Computed values

## amorphous InGaZnO4, O atom (bonded to 2 In, 1 Ga and 1 Zn; 2.71 Å from the defect) at an O vacancy holding one H (charge -1; as H on metal; the missing O was bonded to 1 In, 1 Ga and 2 Zn; nearest metals Zn at 1.9 Å, Zn at 2.1 Å, In at 2.7 Å, Ga at 2.7 Å and Zn at 3.1 Å)
HSE06 on r2SCAN geometries results
remark: such values missed their lab check; a learned potential made the glass; metals trap two of the electrons, and in HSE06 such forms are almost never as stable as charge +1
¹⁷O quadrupole coupling C_Q (eQV_zz/h): -1.41 MHz